Formula	Case	Theory	Remark	Result
wurtzite AlN	substitutional K on the Al site	HSE	this charge state isn't settled	distance from the K atom to its nearest neighbour, N (charge -2) 2.35 Å; displacement of the K atom from the lattice site (charge -2) 0.13 Å
β-Si₃N₄	substitutional K on the Si site	DD-RSH-CAM	this charge state isn't settled	distance from the K atom to its nearest neighbour, N (charge +3) 2.43 Å; displacement of the K atom from the lattice site (charge +3) 2.32 Å; distance from the K atom to its nearest neighbour, N (charge +2) 2.26 Å; displacement of the K atom from the lattice site (charge +2) 1.43 Å